Computed values

SiClF(a) → SiF(a) + Cl(a) on the Si-terminated (110) face of Mo3Si
functional: harmonic transition-state theory on r2SCAN+rVV10//rev-vdW-DF2
remark: the same calculation in rev-vdW-DF2 missed its lab check on barriers
log10 of the rate constant of the forward reaction in s⁻¹ at 200 °C: 7.9
log10 of the rate constant of the forward reaction in s⁻¹ at 300 °C: 8.7
log10 of the rate constant of the forward reaction in s⁻¹ at 400 °C: 9.3
log10 of the reverse rate constant in s⁻¹ at 300 °C, per site at unit coverages: 9.2

silanol-terminated SiO2(101) in the α-cristobalite structure, αOH = 4.9 OH/nm² (single silanols only), reaction O-Sn(NMe2)3* + O3 → O-Sn(NMe2)2(NMeCH2-OOOH)* (oxidant's insertion; following O-H* + Sn(NMe2)4 → O-Sn(NMe2)3* + HNMe2; the grafted Sn is bonded to one O of the surface), A = 1.63 nm² per surface cell
functional: r2SCAN+rVV10
remark: not checked against measurements; a higher saddle may lie on the way; a lower path may exist; one determinant describes ozone poorly
ETS relative to separated reactants: -0.63 eV
reverse activation barrier with an intermediate as starting state: 1.98 eV

Rb–Xe pair (neutral atoms, isolated), pair energy minus the sum of the isolated-atom energies, lowest state found
functional: scalar-relativistic LDA
remark: not checked against measurements
two-body interaction energy at 1.3 Å separation: 92.84 eV
two-body interaction energy at 1.4 Å separation: 67.43 eV
two-body interaction energy at 1.5 Å separation: 49.68 eV
two-body interaction energy at 1.6 Å separation: 36.64 eV
two-body interaction energy at 1.8 Å separation: 20.07 eV
two-body interaction energy at 2 Å separation: 10.91 eV

bond scission in a free Si(NH2)3 molecule to form Si(NH2)2 and NH2
functional: r2SCAN-D4//ωB97X-D3(BJ)
remark: not checked against measurements
D_0: 2.50 eV

non-crystalline HfO2 with 6.7 surface OH groups per square nanometer, reaction O-H* + MoO2Br2 → O-MoO2Br* + HBr, supercell area 1.19 nm², p_gas = 10 Pa
functional: transition-state theory on ωB97M-V//r2SCAN+rVV10
remark: r2SCAN+rVV10 missed its lab check on sticking probabilities; one patch of a glass that a learned potential made; with estimated vibrations
log10 of the net rate per site in s⁻¹ at 150 °C, ignoring competing reactions: 0.9
log10 of the net rate per site in s⁻¹ at 250 °C, ignoring competing reactions: 3.1
log10 of the net rate per site in s⁻¹ at 350 °C, ignoring competing reactions: 4.0
log10 of the net rate per site in s⁻¹ at 450 °C, ignoring competing reactions: 4.0

amorphous form of InGaZnO4, O atom (bonded to 2 In, 1 Ga and 1 Zn; 3.52 Å from the defect) at an O vacancy (charge +2; the missing O was bonded to 2 In and 1 Zn; nearest metals Zn at 2.0 Å, In at 2.1 Å, In at 2.3 Å, Zn at 2.7 Å and Zn at 3.1 Å)
functional: r²SCAN
remark: such values missed their lab check; a learned potential made the glass
¹⁷O quadrupolar coupling constant C_Q: -2.77 MHz
electric-field-gradient (EFG) asymmetry η: 0.26

SiH3N(CH3)2* → SiH2N(CH3)2* + H* on Ni/Si-terminated NiSi(111)
functional: harmonic transition-state theory on rev-vdW-DF2
remark: this method missed its lab check on barriers; the saddle has no imaginary mode on a rigid slab; it probably has a faster way to split; the saddle is mainly another motion than the bond's breaking
log10 of the rate constant of the forward reaction in s⁻¹ at 200 °C: 11.5
log10 of the rate constant of the forward reaction in s⁻¹ at 300 °C: 11.6
log10 of the rate constant of the forward reaction in s⁻¹ at 400 °C: 11.7
log10 of the reverse rate constant in s⁻¹ at 300 °C, per site at unit coverages: 1.8
log₁₀ of the surface reaction probability per collision from the gas phase at 300 °C: 0.0

bare Si(100), with buckled dimers (p(2×2)), etch step PF3(g) → F (on 1 Si) + PF2 (on 1 Si) (PF3 breaking its P-F bond), 1.18 nm² cell
functional: r2SCAN+rVV10
zero-point energy term ΔZPE in the reaction barrier from the adsorbed state: -0.05 eV
ΔE_ZPE of the transition state vs. separated reactants: 0.01 eV
change in zero-point energy upon adsorption, before reaction: 0.06 eV
ZPE correction to ΔE_rxn (product relative to separated reactants): 0.02 eV

the gas-phase dissociative ionization e⁻ + ReI2 → ReI + I⁺ + 2 e⁻
functional: PBE0-D3(BJ)//ωB97X-D3(BJ)
remark: not checked against measurements; includes a large, rough spin-orbit shift; a ground state's spin is unsure
thermodynamic threshold energy at 0 K: 13.84 eV

Fe–Y pair (neutral atoms, isolated), pair energy minus the sum of the isolated-atom energies, lowest state found
functional: scalar-relativistic CCSD(T)
remark: not checked against measurements
two-body interaction energy at 1.1 Å separation: 58.76 eV
two-body interaction energy at 1.2 Å separation: 34.59 eV
two-body interaction energy at 1.3 Å separation: 19.76 eV

CH3 adsorbed on Rh(211)
functional: rev-vdW-DF2
remark: this method missed its lab check
chemisorption or physisorption energy (negative if bound): -2.43 eV
formation energy ΔEf with respect to gaseous CH4 and H2: 0.03 eV

amorphous Ga-Zn oxide (Ga:Zn = 5:1), Ga atom (bonded to 4 O; 3.49 Å from the defect) at an O vacancy (charge +2; the missing O was bonded to 1 Ga and 2 Zn; nearest metals Ga at 2.3 Å, Zn at 2.9 Å, Ga at 2.9 Å, Zn at 2.9 Å and Ga at 3.3 Å)
functional: HSE06 on r2SCAN geometries
remark: such values missed their lab check; a learned potential made the glass
quadrupole interaction constant C_Q of the ⁷¹Ga nucleus: 13.6 MHz

ZnO (wurtzite), Cd content 50% of cation sites, zero stress, single Zn24Cd24O48 SQS, homogeneous polarization switching via the nonpolar h-BN-like phase
functional: HSE06 on r2SCAN+rVV10 geometries
calculated VBM–CBM gap (at the transition state): 1.71 eV

gas-phase dissociative ionization e⁻ + BCl(OEt) → B(OEt)⁺ + Cl + 2 e⁻
functional: ωB97M-V//ωB97X-D3(BJ)
remark: not checked against measurements
thermodynamic threshold energy at 0 K: 11.88 eV

W(110) at a terrace loading of 0.9 F/nm², etch step *WF + *F → WF2(g) (the W is an adatom, and takes F from the terrace), surface area of 1.13 nm² per cell
functional: transition-state theory on RPBE//r2SCAN+rVV10
remark: not checked against measurements; the products lie above the transition state
log10 k for crossing the barrier at 25 °C (k in s⁻¹): 5.8
log10 k for crossing the barrier at 250 °C (k in s⁻¹): 8.8
log10 k for crossing the barrier at 600 °C (k in s⁻¹): 10.3

non-crystalline Al2O3 with 7.2 surface OH groups per square nanometer, trimethylaluminium adsorbed on a full inhibitor layer of aniline (bound by aniline + OH* → C6H6N* + H2O; 4.5 per nm²), less one molecule per cell,, supercell area 1.11 nm², p_gas = 10 Pa
functional: transition-state theory on HSE06-D3(BJ)//r2SCAN+rVV10
remark: not checked against measurements; one patch of a glass that a learned potential made; the slab has a lower form; with estimated vibrations
log₁₀ of the equilibrium fractional surface coverage of the undissociated molecule at 250 °C, reactions excluded: -3.0